Relaxed structures from a DFT study of these cases:
- an O vacancy with added N near the interface of amorphous HfO2 on amorphous In2O3
- an O vacancy near the interface of amorphous HfO2 on amorphous In2O3

They can include metastable forms and reference structures, such as a clean host or a free molecule. Learned potentials proposed many of the starting structures, and made any amorphous part.

A periodic cell (Hf40In52NO157, charge +5), relaxed in r2SCAN:
250
Lattice="11 0 0 0 11 0 0 0 26.2338" pbc="T T T"
O 6.102 9.577 0.005
Hf 5.37 5.581 0.141
O 3.586 6.483 0.271
O 9.543 7.182 0.349
Hf 7.618 8.119 0.297
O 0.998 0.799 0.487
O 10.828 4.495 0.468
In 9.77 0.139 0.734
O 7.688 0.839 0.788
In 1.625 5.613 0.839
O 2.595 3.655 0.906
O 2.778 9.802 1.085
In 0.673 2.782 1.28
In 5.651 0.35 1.36
O 3.721 1.319 1.519
O 6.062 7.324 1.458
In 3.877 8.136 1.521
O 8.633 9.33 1.669
O 9.832 1.937 1.909
O 5.364 4.717 1.946
In 10.733 8.327 1.886
In 7.865 2.87 2.013
O 1.697 7.437 2.091
In 2.088 0.205 2.471
O 6.022 2.067 2.595
In 4.13 3.112 2.636
O 0.951 4.935 2.851
O 0.153 10.203 2.965
O 8.06 4.748 3.053
O 1.279 2.018 3.215
O 5.501 10.234 3.189
In 7.397 9.377 3.317
In 6.144 6.085 3.355
In 10.007 5.36 3.513
O 4.225 7.44 3.508
O 10.181 7.455 3.742
In 2.243 6.497 3.878
In 10.194 1.549 3.968
O 8.155 2.09 4.084
O 3.424 4.551 4.102
O 7.242 7.596 4.21
O 2.574 10.615 4.491
In 6.217 1.045 4.58
O 4.242 2.052 4.609
In 1.54 3.635 4.578
O 10.389 3.545 4.756
In 4.126 9.112 4.871
O 7.777 10.549 4.946
In 0.67 9.619 4.978
In 7.994 3.819 5.27
O 6.213 5.155 5.319
O 2.15 8.126 5.287
In 8.874 7.58 5.521
O 1.278 5.605 5.565
O 9.127 5.553 5.628
O 10.639 0.504 5.674
In 4.662 3.773 5.795
In 3.12 0.927 6.135
O 4.992 10.734 6.123
O 6.572 2.527 6.204
O 1.751 2.606 6.383
O 10.251 8.927 6.426
O 4.518 7.975 6.651
In 8.904 10.601 6.66
In 10.72 4.877 6.817
In 2.569 6.784 6.975
O 7.496 7.923 7.056
O 4.072 5.25 7.216
In 5.908 6.394 7.159
O 4.129 2.388 7.46
In 0.277 1.656 7.554
O 9.765 3.184 7.642
O 1.816 10.972 7.632
In 5.607 9.455 7.848
In 5.971 1.521 7.939
O 1.442 5.053 8.117
O 7.323 10.854 8.073
O 10.039 0.174 8.384
O 9.761 6.029 8.448
O 1.506 7.768 8.443
In 2.896 3.688 8.527
In 0.37 9.468 8.518
O 7.149 5.212 8.585
O 4.65 0.03 9.031
In 8.132 7.3 8.991
O 5.916 7.779 9.063
O 1.475 2.214 9.379
In 8.978 4.049 9.399
In 0.553 6.235 9.535
In 2.651 0.422 9.635
O 9.561 8.861 9.569
O 6.476 2.353 9.757
In 8.564 10.928 9.969
O 3.997 4.322 10.116
In 6.022 4.413 10.169
O 1.321 10.03 10.422
O 10.661 4.596 10.57
O 9.383 1.911 10.65
O 6.612 10.077 10.891
In 5.486 0.877 10.964
O 7.903 7.402 11.118
In 5.656 8.066 11.123
In 0.383 2.71 11.154
O 3.57 7.469 11.23
O 7.888 4.321 11.284
O 3.51 1.172 11.448
O 0.57 7.102 11.397
In 9.734 8.289 11.634
O 5.744 5.943 11.654
In 1.998 8.64 11.809
In 3.685 5.457 11.901
O 1.934 4.24 12.037
O 9.004 10.288 11.993
In 8.301 2.606 12.418
O 6.726 1.244 12.577
In 7.635 5.96 12.642
In 0.175 5.384 12.686
O 0.953 1.461 12.866
In 2.982 2.491 13.042
O 10.266 3.549 13.032
O 4.605 3.759 13.079
O 0.146 9.025 13.15
O 5.828 8.681 13.201
In 7.171 10.283 13.151
O 9.516 6.775 13.264
In 10.43 10.968 13.303
O 3.115 9.139 13.523
O 9.178 1.476 14.07
O 3.972 6.161 14.123
O 7.268 3.551 14.227
O 6.72 6.131 14.507
O 0.796 6.369 14.522
O 1.629 3.748 14.606
In 2.259 10.61 14.626
O 3.62 1.205 14.708
Hf 0.091 2.581 14.688
Hf 5.465 4.41 14.733
Hf 4.519 8.133 14.663
O 8.714 9.236 14.714
Hf 10.37 7.874 14.868
O 6.811 0.319 15.219
O 0.444 0.485 15.204
Hf 2.425 5.553 15.407
O 1.048 8.867 15.514
Hf 7.89 2.202 15.612
O 9.705 3.564 15.741
O 3.727 3.996 15.886
O 6.096 8.462 15.914
O 3.693 9.837 16.105
Hf 4.906 0.662 16.236
O 9.229 6.528 16.176
O 5.883 2.585 16.316
O 3.263 7.239 16.302
Hf 7.146 6.869 16.377
Hf 8.048 10.065 16.463
O 9.051 0.841 16.67
O 5.752 5.419 16.665
O 0.95 2.224 16.931
O 10.1 9.511 16.998
Hf 2.095 8.617 17.079
Hf 10.966 0.477 17.293
Hf 9.361 4.759 17.26
O 1.792 5.092 17.341
Hf 2.668 3.182 17.403
O 8.038 3.235 17.501
O 6.152 10.685 17.581
O 3.631 1.195 17.819
O 7.865 8.369 17.769
Hf 6.251 4.025 17.963
O 0.607 7.444 18.084
O 1.599 10.408 18.111
O 7.648 5.647 18.233
O 4.38 3.599 18.509
O 10.583 4.487 18.771
Hf 9.924 8.564 18.821
O 8.533 10.385 18.842
O 3.044 8.568 19.128
Hf 6.681 9.581 19.112
O 10.594 1.311 19.187
Hf 1.115 5.787 19.231
Hf 3.128 10.974 19.444
O 2.082 3.575 19.474
O 3.22 6.48 19.469
O 6.028 7.806 19.699
N 3.562 7.618 19.793
O 9.196 7.036 19.885
O 6.223 4.331 20.094
O 4.888 10.19 20.144
Hf 0.208 2.979 20.196
Hf 7.243 6.26 20.254
O 10.489 9.722 20.343
Hf 9.118 0.492 20.433
Hf 4.179 3.457 20.476
O 7.283 1.599 20.581
O 3.725 1.497 20.709
O 0.724 7.323 20.683
O 0.356 4.859 21.127
O 7.215 10.083 21.076
O 2.005 10.572 21.131
O 9.579 2.425 21.324
O 8.537 5.01 21.328
Hf 4.874 8.283 21.6
Hf 5.783 0.622 21.652
O 5.628 6.475 21.733
Hf 7.548 3.34 21.796
O 3.277 4.576 21.796
Hf 0.96 8.94 21.826
O 1.137 2.349 21.91
Hf 9.98 6.445 21.863
O 7.944 7.486 21.989
O 5.453 2.687 22.11
O 3.038 7.975 22.297
O 9.372 0.03 22.377
O 10.108 8.445 22.701
O 4.281 10.691 22.662
Hf 2.542 0.969 22.78
Hf 8.152 9.438 22.843
Hf 1.402 4.369 22.969
O 6.622 4.624 23.213
O 0.605 6.303 23.237
Hf 10.254 1.669 23.346
O 6.006 8.665 23.295
O 6.788 0.174 23.463
O 8.274 2.601 23.5
Hf 4.545 4.367 23.511
Hf 6.875 6.575 23.549
O 3.049 2.745 23.691
O 0.877 0.44 23.752
O 9.129 6.151 23.878
O 1.255 8.848 23.925
O 10.851 3.534 23.986
O 4.871 6.3 24.244
O 2.685 5.146 24.28
Hf 2.728 7.202 24.316
Hf 5.046 10.234 24.597
O 8.37 8.697 24.699
O 3.196 0.4 24.78
Hf 10.477 7.754 24.771
O 9.388 0.947 25.037
Hf 7.459 1.673 25.145
O 3.58 8.882 25.081
In 9.378 4.598 25.27
O 4.978 3.828 25.415
O 5.485 1.111 25.519
Hf 1.75 10.162 25.527
O 7.095 6.336 25.581
O 1.172 7.079 25.658
In 3.561 2.264 25.805
O 7.882 3.432 26.135
O 10.854 9.447 26.147

A periodic cell (Hf40In52NO157, charge +4, net moment 1 μB), relaxed in r2SCAN:
250
Lattice="11 0 0 0 11 0 0 0 26.2338" pbc="T T T"
O 6.098 9.578 0.004
Hf 5.363 5.58 0.13
O 3.576 6.478 0.281
Hf 7.613 8.12 0.297
O 9.534 7.193 0.362
O 0.983 0.797 0.503
O 10.807 4.495 0.481
In 9.761 0.141 0.729
O 7.683 0.84 0.785
In 1.613 5.612 0.846
O 2.587 3.656 0.903
O 2.763 9.803 1.101
In 5.645 0.35 1.35
In 0.665 2.779 1.273
O 3.717 1.325 1.516
O 6.053 7.331 1.464
In 3.873 8.14 1.515
O 8.624 9.337 1.675
O 9.825 1.938 1.912
O 5.358 4.716 1.943
In 10.727 8.334 1.885
In 7.859 2.867 2.002
O 1.688 7.439 2.098
In 2.082 0.21 2.474
O 6.017 2.066 2.593
In 4.125 3.113 2.633
O 0.948 4.94 2.858
O 0.145 10.208 2.982
O 8.052 4.744 3.052
O 1.274 2.023 3.215
O 5.493 10.241 3.191
In 6.135 6.087 3.35
In 7.386 9.377 3.316
In 9.999 5.359 3.503
O 4.218 7.445 3.51
O 10.17 7.452 3.739
In 2.238 6.503 3.881
In 10.19 1.546 3.966
O 8.149 2.087 4.082
O 3.419 4.553 4.103
O 7.23 7.598 4.215
O 2.571 10.621 4.497
In 6.213 1.047 4.577
O 4.238 2.055 4.611
In 1.532 3.638 4.578
O 10.38 3.545 4.75
In 4.124 9.116 4.872
O 7.772 10.547 4.948
In 0.669 9.626 4.987
In 7.99 3.821 5.263
O 6.209 5.159 5.318
O 2.148 8.13 5.294
In 8.871 7.581 5.518
O 1.276 5.608 5.57
O 9.123 5.554 5.625
O 10.633 0.511 5.681
In 4.659 3.778 5.794
In 3.117 0.933 6.14
O 4.988 10.739 6.126
O 6.568 2.53 6.203
O 1.745 2.607 6.381
O 10.247 8.929 6.425
O 4.518 7.98 6.653
In 8.901 10.601 6.661
In 10.715 4.887 6.822
In 2.567 6.788 6.98
O 7.5 7.926 7.059
O 4.071 5.256 7.216
In 5.911 6.398 7.163
O 4.125 2.396 7.46
In 0.273 1.661 7.56
O 9.764 3.19 7.641
O 1.812 10.978 7.639
In 5.966 1.527 7.94
In 5.605 9.46 7.854
O 1.441 5.06 8.123
O 7.32 10.86 8.068
O 10.035 0.175 8.387
O 9.764 6.038 8.443
O 1.503 7.773 8.446
In 2.896 3.696 8.535
In 0.369 9.473 8.532
O 7.149 5.214 8.588
O 4.645 0.036 9.03
In 8.139 7.305 8.997
O 5.919 7.78 9.062
O 1.472 2.225 9.38
In 8.974 4.044 9.406
In 0.55 6.242 9.547
In 2.648 0.433 9.645
O 9.569 8.859 9.58
O 6.47 2.359 9.756
In 8.562 10.933 9.974
O 3.998 4.337 10.115
In 6.023 4.42 10.179
O 1.327 10.032 10.43
O 9.379 1.932 10.639
O 10.646 4.617 10.573
O 6.621 10.08 10.876
In 5.489 0.877 10.97
O 7.909 7.403 11.12
In 5.658 8.066 11.125
In 0.382 2.744 11.16
O 3.57 7.469 11.214
O 7.884 4.329 11.288
O 3.514 1.182 11.446
O 0.572 7.113 11.408
O 5.748 5.946 11.66
In 9.738 8.29 11.662
In 2.007 8.642 11.821
In 3.686 5.46 11.913
O 1.925 4.262 12.028
O 9.019 10.293 11.983
In 8.303 2.618 12.424
O 6.743 1.235 12.567
In 0.174 5.408 12.723
In 7.645 5.97 12.654
O 0.944 1.485 12.846
O 10.258 3.571 13.036
In 2.972 2.485 13.06
O 4.605 3.741 13.071
O 5.838 8.68 13.187
O 0.165 9.038 13.179
In 7.188 10.278 13.162
O 9.52 6.798 13.288
In 10.442 10.982 13.29
O 3.132 9.131 13.521
O 9.183 1.485 14.061
O 3.975 6.144 14.108
O 7.265 3.544 14.224
O 6.715 6.123 14.507
O 1.624 3.755 14.579
O 0.795 6.395 14.555
O 3.596 1.19 14.717
Hf 0.088 2.583 14.69
Hf 5.462 4.399 14.731
Hf 4.534 8.126 14.665
O 8.709 9.256 14.678
In 2.258 10.567 14.67
Hf 10.394 7.932 14.929
O 6.801 0.314 15.209
O 0.438 0.485 15.183
Hf 2.424 5.543 15.415
Hf 7.89 2.195 15.617
O 1.091 8.885 15.565
O 9.705 3.565 15.743
O 3.725 3.977 15.876
O 6.139 8.46 15.889
O 3.743 9.81 16.087
Hf 4.898 0.644 16.244
O 9.236 6.528 16.192
O 5.891 2.577 16.314
O 3.29 7.225 16.269
Hf 7.159 6.851 16.382
Hf 8.021 10.044 16.451
O 9.038 0.817 16.648
O 5.761 5.402 16.663
O 0.943 2.213 16.901
O 10.066 9.454 16.932
Hf 2.157 8.572 17.145
Hf 10.961 0.466 17.273
Hf 9.382 4.752 17.277
O 1.789 5.062 17.329
Hf 2.666 3.162 17.404
O 8.051 3.224 17.505
O 6.151 10.671 17.583
O 3.628 1.16 17.815
O 7.851 8.353 17.775
Hf 6.26 4.009 17.963
O 0.605 7.448 18.087
O 1.572 10.431 18.059
O 7.659 5.633 18.234
O 4.393 3.563 18.494
O 10.612 4.474 18.771
Hf 9.913 8.556 18.801
O 8.552 10.377 18.808
O 3.037 8.737 19.104
Hf 6.69 9.577 19.127
O 10.584 1.315 19.164
Hf 1.181 5.832 19.26
O 3.154 6.53 19.282
Hf 3.114 10.908 19.439
O 2.101 3.503 19.472
O 6.085 7.805 19.745
N 3.525 7.671 19.799
O 9.202 7.032 19.88
O 6.232 4.316 20.086
Hf 0.207 2.984 20.172
O 4.926 10.185 20.195
Hf 7.254 6.241 20.25
O 10.491 9.712 20.327
Hf 9.119 0.479 20.427
Hf 4.172 3.427 20.458
O 7.283 1.61 20.576
O 3.759 1.466 20.704
O 0.713 7.322 20.706
O 0.38 4.858 21.127
O 7.293 10.12 21.051
O 1.998 10.582 21.153
O 9.587 2.411 21.32
O 8.554 4.997 21.326
Hf 5.78 0.614 21.637
Hf 4.819 8.191 21.556
O 5.615 6.414 21.741
Hf 7.551 3.335 21.793
O 3.276 4.56 21.78
Hf 0.969 8.936 21.834
O 1.13 2.35 21.918
Hf 9.986 6.443 21.859
O 7.945 7.471 21.991
O 5.459 2.694 22.114
O 9.396 0.021 22.377
O 3.012 7.963 22.369
O 10.107 8.441 22.702
O 4.273 10.755 22.693
Hf 2.542 0.982 22.783
Hf 8.15 9.437 22.829
Hf 1.407 4.366 22.961
O 6.643 4.627 23.23
O 5.987 8.676 23.241
Hf 10.266 1.666 23.33
O 0.59 6.294 23.252
O 6.803 0.162 23.463
O 8.289 2.602 23.499
Hf 4.555 4.382 23.483
Hf 6.878 6.585 23.555
O 3.057 2.756 23.691
O 0.883 0.445 23.772
O 9.125 6.147 23.887
O 1.232 8.848 23.949
O 10.863 3.528 23.996
O 2.697 5.155 24.263
O 4.878 6.311 24.257
Hf 2.721 7.206 24.334
Hf 5.039 10.233 24.583
O 8.347 8.677 24.689
O 3.189 0.407 24.806
Hf 10.467 7.744 24.77
O 9.391 0.94 25.031
Hf 7.463 1.658 25.126
O 3.574 8.889 25.105
In 9.377 4.574 25.251
O 4.976 3.836 25.401
O 5.487 1.111 25.511
Hf 1.741 10.168 25.528
O 7.093 6.336 25.591
O 1.155 7.07 25.671
In 3.569 2.274 25.795
O 7.879 3.421 26.128
O 10.844 9.448 26.159

A periodic cell (Hf40In52NO157, charge +5), relaxed in r2SCAN:
250
Lattice="11 0 0 0 11 0 0 0 26.2338" pbc="T T T"
O 6.05 9.549 0.05
Hf 5.383 5.561 0.165
O 3.61 6.443 0.346
O 9.535 7.176 0.312
Hf 7.61 8.119 0.293
O 0.999 0.793 0.5
O 10.848 4.511 0.45
In 9.77 0.155 0.727
O 7.682 0.831 0.796
In 1.635 5.63 0.81
O 2.6 3.65 0.923
O 2.779 9.792 1.098
In 0.673 2.799 1.293
In 5.644 0.34 1.381
O 3.715 1.307 1.547
O 6.104 7.305 1.485
In 3.899 8.134 1.515
O 8.633 9.319 1.665
O 9.829 1.951 1.908
In 10.717 8.325 1.889
In 7.859 2.883 2.03
O 5.407 4.688 1.966
O 1.67 7.434 2.083
In 2.079 0.201 2.481
O 6.025 2.054 2.604
In 4.133 3.11 2.646
O 0.954 4.923 2.847
O 0.147 10.2 2.973
O 8.075 4.755 3.066
O 1.27 2.013 3.225
O 5.504 10.218 3.201
In 7.402 9.358 3.32
In 6.163 6.076 3.368
In 10.022 5.357 3.53
O 4.224 7.436 3.5
O 10.156 7.455 3.74
In 2.247 6.493 3.864
In 10.194 1.544 3.969
O 8.159 2.093 4.088
O 3.43 4.551 4.106
O 7.216 7.602 4.254
O 2.578 10.609 4.496
In 6.224 1.037 4.584
O 4.245 2.049 4.614
In 1.546 3.631 4.581
O 10.393 3.539 4.77
In 4.135 9.105 4.868
O 7.798 10.549 4.933
In 0.677 9.615 4.985
In 8.009 3.813 5.289
O 6.225 5.146 5.33
O 2.156 8.118 5.284
In 8.875 7.576 5.533
O 1.279 5.604 5.559
O 9.135 5.552 5.64
O 10.643 0.501 5.678
In 4.67 3.768 5.798
In 3.126 0.922 6.136
O 5.003 10.73 6.119
O 6.579 2.519 6.204
O 1.756 2.602 6.389
O 10.261 8.919 6.432
O 4.525 7.97 6.65
In 8.91 10.593 6.658
In 10.732 4.872 6.82
In 2.573 6.78 6.973
O 7.505 7.93 7.071
O 4.076 5.246 7.216
In 5.915 6.39 7.161
O 4.136 2.378 7.458
In 0.278 1.647 7.553
O 9.766 3.18 7.641
O 1.818 10.958 7.628
In 5.623 9.444 7.844
In 5.977 1.507 7.93
O 1.448 5.051 8.119
O 7.333 10.844 8.066
O 10.045 0.16 8.386
O 9.773 6.033 8.448
In 2.898 3.678 8.52
O 1.519 7.761 8.456
In 0.371 9.454 8.522
O 7.157 5.211 8.581
O 4.657 0.014 9.018
In 8.143 7.298 9.003
O 5.924 7.765 9.063
O 1.478 2.204 9.37
In 8.983 4.064 9.387
In 0.562 6.229 9.547
In 2.655 0.407 9.621
O 9.578 8.845 9.593
O 6.489 2.347 9.739
In 8.574 10.909 9.972
O 4.006 4.304 10.107
In 6.032 4.401 10.163
O 1.324 10.019 10.431
O 10.661 4.596 10.569
O 9.404 1.874 10.667
In 5.497 0.871 10.941
O 6.633 10.07 10.87
In 0.383 2.714 11.141
O 7.915 7.377 11.133
In 5.673 8.04 11.117
O 3.585 7.442 11.225
O 7.9 4.314 11.264
O 3.518 1.146 11.42
O 0.58 7.09 11.42
O 5.755 5.916 11.662
In 9.745 8.261 11.668
In 2.016 8.62 11.797
In 3.692 5.426 11.894
O 1.936 4.219 12.015
O 9.013 10.252 12.002
In 8.315 2.607 12.405
O 6.741 1.247 12.544
In 0.202 5.372 12.722
In 7.65 5.927 12.661
O 0.951 1.47 12.852
In 2.98 2.46 13.007
O 10.26 3.556 13.033
O 4.619 3.704 13.055
In 7.17 10.282 13.126
O 5.825 8.686 13.169
O 0.17 9.024 13.213
O 9.532 6.758 13.29
In 10.445 10.98 13.26
O 3.098 9.064 13.54
O 9.192 1.477 14.069
O 3.954 6.085 14.1
O 7.301 3.598 14.197
O 6.667 6.169 14.493
O 3.589 1.141 14.622
O 1.608 3.778 14.581
O 0.802 6.372 14.57
Hf 4.538 8.058 14.617
In 2.228 10.536 14.629
Hf 0.097 2.576 14.688
Hf 5.456 4.389 14.707
O 8.697 9.182 14.735
Hf 10.388 7.866 14.907
O 6.825 0.32 15.139
O 0.419 0.446 15.176
Hf 2.429 5.529 15.449
Hf 7.905 2.22 15.589
O 1.05 8.862 15.669
O 9.703 3.566 15.752
O 3.723 3.949 15.864
O 6.071 8.466 15.901
Hf 4.909 0.661 16.133
O 3.694 9.828 16.101
O 5.896 2.599 16.231
O 9.209 6.52 16.196
O 3.275 7.237 16.224
Hf 7.133 6.873 16.376
Hf 7.989 10.061 16.428
O 5.735 5.414 16.64
O 9.006 0.843 16.697
O 0.932 2.215 16.826
Hf 2.236 8.652 17.145
O 9.995 9.577 17.058
Hf 10.946 0.465 17.248
Hf 9.354 4.751 17.285
Hf 2.671 3.092 17.373
O 1.868 5.066 17.444
O 8.021 3.235 17.507
O 6.162 10.748 17.498
O 3.628 1.186 17.65
O 7.777 8.408 17.776
Hf 6.23 4.025 17.938
O 0.489 7.556 18.072
O 7.621 5.655 18.234
O 1.584 10.401 18.151
O 4.412 3.472 18.491
O 10.652 4.503 18.749
O 2.962 7.371 18.932
Hf 9.803 8.629 18.85
O 10.56 1.371 19.109
N 3.786 6.415 19.105
Hf 6.438 9.588 19.063
O 8.331 10.328 19.088
Hf 1.035 6.009 19.217
Hf 2.985 0.269 19.42
O 2.165 2.761 19.459
O 3.198 5.486 19.706
O 5.936 7.786 19.683
O 4.383 9.914 19.712
O 9.175 7.034 19.879
O 6.211 4.338 20.096
Hf 0.271 2.999 20.186
Hf 7.194 6.29 20.255
O 10.49 9.807 20.316
Hf 9.18 0.563 20.389
Hf 4.226 3.453 20.481
O 7.288 1.545 20.684
O 0.648 7.402 20.715
O 4.005 1.453 20.793
O 0.478 4.877 21.065
O 6.607 9.934 21.164
O 1.933 10.716 21.16
O 9.611 2.466 21.311
O 8.54 5.051 21.326
Hf 4.887 8.427 21.567
O 5.596 6.55 21.744
Hf 5.769 0.741 21.817
Hf 7.566 3.382 21.813
Hf 0.957 9.028 21.818
O 3.245 4.417 21.881
Hf 9.957 6.502 21.865
O 1.105 2.368 21.996
O 7.916 7.536 21.97
O 5.494 2.792 22.202
O 3.018 8.023 22.193
O 9.24 0.048 22.33
O 4.268 10.617 22.643
O 10.084 8.496 22.693
Hf 2.495 0.96 22.84
Hf 8.056 9.453 22.84
Hf 1.374 4.367 22.987
O 6.641 4.67 23.225
O 0.588 6.313 23.22
Hf 10.22 1.692 23.34
O 5.95 8.647 23.367
O 8.239 2.582 23.492
Hf 4.541 4.352 23.549
Hf 6.829 6.612 23.545
O 6.767 0.173 23.555
O 0.823 0.435 23.78
O 3.051 2.708 23.779
O 9.119 6.203 23.87
O 1.254 8.873 23.893
O 10.78 3.558 23.987
Hf 2.712 7.211 24.221
O 2.656 5.153 24.296
O 4.841 6.289 24.261
Hf 5.012 10.193 24.63
Hf 10.472 7.776 24.747
O 8.334 8.738 24.677
O 3.178 0.347 24.787
O 9.365 0.964 25.039
O 3.552 8.832 25.096
Hf 7.439 1.69 25.177
In 9.355 4.668 25.3
O 4.993 3.809 25.442
O 5.459 1.094 25.548
O 7.085 6.347 25.575
O 1.192 7.119 25.622
Hf 1.736 10.126 25.558
In 3.554 2.239 25.838
O 10.829 9.447 26.143
O 7.882 3.454 26.151

A periodic cell (Hf40In52NO157, charge +4, net moment 1 μB), relaxed in r2SCAN:
250
Lattice="11 0 0 0 11 0 0 0 26.2338" pbc="T T T"
Hf 5.392 5.525 0.215
O 5.85 9.45 0.169
O 9.529 7.167 0.288
Hf 7.667 8.086 0.289
O 10.916 4.529 0.366
O 1.021 0.802 0.509
O 3.698 6.485 0.511
In 9.794 0.199 0.679
O 7.69 0.804 0.74
In 1.677 5.675 0.758
O 2.643 3.661 0.96
O 2.744 9.705 1.114
In 5.675 0.342 1.379
In 0.693 2.862 1.352
In 4.235 8.292 1.433
O 3.726 1.273 1.565
O 6.275 7.249 1.573
O 8.63 9.33 1.661
O 9.837 1.977 1.89
In 10.677 8.348 1.905
In 7.865 2.894 2.026
O 5.483 4.639 2.003
O 1.488 7.341 2.105
In 2.075 0.17 2.465
O 6.048 2.028 2.607
In 4.148 3.094 2.648
O 0.928 4.804 2.822
O 0.135 10.211 3.006
O 8.115 4.741 3.095
O 1.28 1.978 3.249
O 5.518 10.158 3.163
In 7.421 9.288 3.327
In 6.224 6.037 3.406
O 4.231 7.467 3.427
In 10.062 5.372 3.567
O 10.006 7.475 3.727
In 2.305 6.485 3.798
In 10.208 1.51 3.952
O 8.177 2.062 4.074
O 3.443 4.546 4.104
O 7.105 7.619 4.387
O 2.596 10.597 4.494
In 6.254 1.009 4.584
O 4.272 2.039 4.61
In 1.549 3.621 4.585
O 10.385 3.509 4.807
In 4.16 9.081 4.843
O 7.819 10.518 4.921
In 0.7 9.614 5.003
In 8.062 3.77 5.306
O 2.172 8.098 5.252
O 6.26 5.108 5.36
O 1.256 5.613 5.503
In 8.852 7.574 5.565
O 10.652 0.498 5.688
O 9.141 5.551 5.654
In 4.695 3.75 5.796
In 3.146 0.907 6.127
O 5.024 10.712 6.103
O 6.613 2.482 6.204
O 1.78 2.599 6.394
O 10.273 8.911 6.439
O 4.532 7.956 6.643
In 8.923 10.587 6.657
In 10.739 4.869 6.82
In 2.57 6.77 6.936
O 7.509 7.939 7.116
O 4.074 5.235 7.193
In 5.918 6.379 7.171
In 0.287 1.642 7.547
O 4.155 2.368 7.452
O 9.768 3.173 7.639
O 1.83 10.951 7.619
In 5.638 9.426 7.839
In 5.992 1.493 7.934
O 1.456 5.051 8.094
O 7.347 10.835 8.064
O 10.058 0.153 8.391
O 1.524 7.75 8.429
In 2.905 3.671 8.504
O 9.78 6.027 8.453
In 0.378 9.444 8.527
O 7.162 5.205 8.587
O 4.668 0.002 9.008
In 8.149 7.284 9.027
O 5.912 7.749 9.074
O 1.485 2.202 9.363
In 8.993 4.046 9.394
In 0.577 6.226 9.54
In 2.665 0.402 9.613
O 9.591 8.836 9.605
O 6.488 2.343 9.741
In 8.585 10.903 9.976
O 4.009 4.324 10.085
In 6.036 4.394 10.172
O 1.346 10.006 10.424
O 10.677 4.593 10.56
O 9.406 1.887 10.655
In 5.505 0.859 10.944
O 6.65 10.066 10.86
In 0.393 2.716 11.145
O 7.922 7.381 11.145
In 5.673 8.033 11.126
O 3.586 7.434 11.225
O 7.91 4.312 11.264
O 3.526 1.153 11.404
O 0.589 7.09 11.412
O 5.765 5.907 11.669
In 9.759 8.26 11.685
In 2.026 8.618 11.812
In 3.698 5.418 11.896
O 1.941 4.217 12.014
O 9.032 10.254 12.003
In 8.326 2.607 12.413
O 6.76 1.236 12.533
In 0.209 5.377 12.725
In 7.67 5.926 12.665
O 0.941 1.477 12.846
In 2.976 2.442 13.018
O 10.259 3.57 13.041
O 4.621 3.685 13.041
In 7.188 10.275 13.136
O 5.832 8.69 13.163
O 0.196 9.023 13.226
O 9.547 6.764 13.297
In 10.453 10.974 13.28
O 3.114 9.059 13.545
O 9.203 1.487 14.072
O 3.984 6.079 14.09
O 7.307 3.585 14.191
O 6.697 6.162 14.49
O 3.583 1.103 14.603
O 1.619 3.762 14.58
O 0.817 6.376 14.558
Hf 4.548 8.059 14.631
Hf 0.094 2.573 14.701
Hf 5.467 4.393 14.687
O 8.724 9.194 14.725
In 2.225 10.482 14.688
Hf 10.415 7.878 14.941
O 6.841 0.321 15.127
O 0.42 0.43 15.175
Hf 2.438 5.533 15.443
Hf 7.91 2.226 15.606
O 1.074 8.836 15.71
O 9.703 3.572 15.778
O 3.743 3.942 15.844
O 6.11 8.466 15.878
Hf 4.911 0.643 16.114
O 3.728 9.803 16.118
O 5.902 2.593 16.233
O 9.226 6.518 16.218
O 3.282 7.24 16.199
Hf 7.149 6.867 16.382
Hf 7.993 10.055 16.433
O 5.746 5.404 16.612
O 9.017 0.841 16.683
O 0.92 2.201 16.794
O 10.004 9.562 17.041
Hf 2.262 8.604 17.228
Hf 10.947 0.452 17.257
Hf 2.656 3.1 17.328
Hf 9.361 4.755 17.322
O 1.845 5.034 17.386
O 8.004 3.248 17.529
O 6.167 10.739 17.469
O 3.625 1.19 17.595
O 7.78 8.4 17.78
Hf 6.19 4.023 17.927
O 0.487 7.555 18.084
O 7.595 5.661 18.242
O 1.612 10.416 18.172
O 4.381 3.418 18.522
O 10.683 4.526 18.767
Hf 9.82 8.608 18.841
O 2.929 7.392 18.925
N 3.82 6.332 18.982
O 8.35 10.371 18.998
O 10.511 1.381 19.091
Hf 6.464 9.658 19.084
Hf 1.161 6.036 19.264
Hf 2.916 0.471 19.42
O 2.069 2.554 19.369
O 5.872 7.879 19.697
O 3.138 5.429 19.757
O 9.091 7.085 19.897
O 4.597 10.355 19.88
O 6.175 4.375 20.093
Hf 0.24 3.015 20.175
Hf 7.141 6.336 20.245
O 10.454 9.825 20.307
Hf 9.131 0.579 20.366
Hf 4.226 3.594 20.512
O 7.237 1.558 20.631
O 0.565 7.423 20.714
O 3.823 1.605 20.942
O 0.504 4.885 21.076
O 1.917 10.726 21.136
O 6.718 9.935 21.187
O 9.576 2.481 21.275
O 8.482 5.072 21.315
Hf 4.867 8.433 21.565
Hf 5.648 0.706 21.658
O 5.571 6.567 21.735
Hf 7.521 3.378 21.803
Hf 0.909 9.068 21.788
Hf 9.907 6.522 21.851
O 1.078 2.394 21.995
O 3.224 4.441 21.979
O 7.884 7.54 21.996
O 5.492 2.777 22.19
O 2.992 8.027 22.151
O 9.227 0.073 22.313
O 4.232 10.601 22.647
O 10.046 8.515 22.699
Hf 2.484 0.982 22.826
Hf 8.031 9.491 22.837
Hf 1.35 4.381 23.012
O 6.59 4.668 23.231
O 0.56 6.335 23.233
Hf 10.215 1.699 23.302
O 5.913 8.645 23.368
O 6.711 0.191 23.51
O 8.228 2.606 23.474
Hf 6.789 6.612 23.542
Hf 4.509 4.328 23.611
O 0.801 0.449 23.748
O 3.011 2.709 23.834
O 1.233 8.899 23.849
O 9.093 6.215 23.875
O 10.74 3.568 23.96
Hf 2.692 7.227 24.14
O 4.789 6.279 24.261
O 2.597 5.168 24.38
Hf 4.995 10.214 24.599
Hf 10.474 7.783 24.723
O 8.29 8.783 24.7
O 3.159 0.331 24.793
O 9.35 0.976 24.999
O 3.535 8.826 25.039
Hf 7.422 1.69 25.13
In 9.361 4.653 25.279
O 4.976 3.784 25.498
O 5.456 1.069 25.555
O 7.039 6.357 25.567
O 1.23 7.212 25.607
Hf 1.746 10.069 25.569
In 3.512 2.202 25.868
O 7.879 3.452 26.143
O 10.811 9.46 26.136
